Calculated properties

Q: What does r2SCAN give for tetragonal HfCoPt2 (P4/mmm, no. 123)?
A: The net spin moment is 0.25 μB/atom.

Q: What does PBEsol+SOC give for tetragonal Fe3N2 (I4/mmm, no. 139) (remark: not the ground state)?
A: The net spin moment is 0.00 μB/atom.

Q: What does LDA give for trigonal CrHfAs2 (P-3m1, no. 164) (under biaxial strain of -1% in the (0001) plane)?
A: The net spin moment is 0.00 μB/atom.

Task: estimate the PBEsol result for CaCuF6 (R-3).
Answer: net spin moment 0.12 μB/atom

Q: What does PBEsol give for trigonal RuCoPbO6 (P312, no. 149) (at 8 gigapascals)?
A: The net spin moment is 0.11 μB/atom.

Q: What does r²SCAN+SOC give for GdTeF (P4/nmm)?
A: The net spin moment is 2.33 μB/atom.

Q: What does r²SCAN+rVV10 give for rhombohedral NiPtF6 (R-3, no. 148) (under biaxial strain of -1.5% in the (10-10) plane)?
A: The net spin moment is 0.25 μB/atom.
Measurements on unstrained NiPtF6 (LiSbF6 type, R-3) find a saturation moment per atom of 0.136 μB (4.2 K, magnetization vs 1/H).

Q: What does WC give for orthorhombic WCr5 (Cmmm, no. 65) (remark: doubtful: the run may have ended in a false, metastable or unconverged electronic or spin state)?
A: The net spin moment is 0.00 μB/atom.

Q: What does HSE06 give for cubic MnRuAuAl (F-43m, no. 216)?
A: The net spin moment is 1.26 μB/atom.

Q: What does PBEsol give for Co5IrNi3 (P31m)?
A: The net spin moment is 1.11 μB/atom.

Q: What does HSE06 give for orthorhombic MnTe (Cmc2_1, no. 36) (uniaxially strained by +2.4% along [100])?
A: The net spin moment is 0.00 μB/atom.

Q: What does r²SCAN+rVV10 give for cubic Mn4Rh4Bi3Sb (P-43m, no. 215)?
A: The net spin moment is 1.26 μB/atom.

Q: What does SCAN give for cubic Co3Si (Pm-3m, no. 221)?
A: The net spin moment is 1.15 μB/atom.

Task: estimate the r2SCAN result for θ-MnN (I4/mmm, no. 139) (uniaxially strained by -3% along [110]).
Answer: net spin moment 0.00 μB/atom

Task: estimate the r2SCAN result for orthorhombic Ca2Rh3 (Immm, no. 71).
Answer: net spin moment 0.28 μB/atom

Q: What does r²SCAN+rVV10 give for ilmenite-type NaMnCl3 (under biaxial strain of -1.5% in the (11-20) plane)?
A: The net spin moment is 1.00 μB/atom.

Q: What does PBEsol give for tetragonal Ti3Mn2Fe (P4/mmm, no. 123)?
A: The net spin moment is 0.19 μB/atom.

Task: estimate the r2SCAN result for trigonal CrTiAs2 (P-3m1, no. 164).
Answer: net spin moment 0.00 μB/atom

Q: What does PBEsol give for CrAu2Pd (P4/mmm)?
A: The net spin moment is 1.03 μB/atom.

Task: estimate the HSE06 result for delafossite CuScO2 (R-3m, no. 166) (remark: doubtful: the cell isn't fully relaxed).
Answer: net spin moment 0.19 μB/atom

Q: What does AM05 give for hexagonal CuCo5 (P-62m, no. 189)?
A: The net spin moment is 1.33 μB/atom.

Task: estimate the rVV10 result for monoclinic V4I5Br3 (Cm, no. 8) (remark: not the ground state).
Answer: net spin moment 1.00 μB/atom

Task: estimate the r2SCAN result for monoclinic Nb3VAu4Al4 (C2/m, no. 12).
Answer: net spin moment 0.18 μB/atom

Q: What does HSE03 give for tetragonal CoNi5 (P4/mmm, no. 123) (uniaxially strained by +0.8% along [110]) (remark: doubtful: the cell isn't fully relaxed)?
A: The net spin moment is 1.06 μB/atom.